First-principles data

Calculations on a two-dimensional crystal of WNbTe4 (+2% uniaxial strain in its plane, at right angles to a shortest lattice vector) with r2SCAN yield a transverse in-plane strain ε_trans of -0.218 %. Calculations on a two-dimensional crystal of BiSbTe3 (+1% uniaxial strain along a shortest lattice vector) with PBEsol yield a transverse in-plane strain ε_trans of -0.268 %. Calculations on a two-dimensional crystal of CuCl2 (+1.2% uniaxial strain in its plane, at right angles to a shortest lattice vector) with r2SCAN yield a transverse in-plane strain ε_trans of -0.090 %. With r2SCAN, we obtain for a two-dimensional crystal of ReMo2WS8 (+2% uniaxial strain along a shortest lattice vector) a transverse in-plane strain ε_trans of -0.630 %.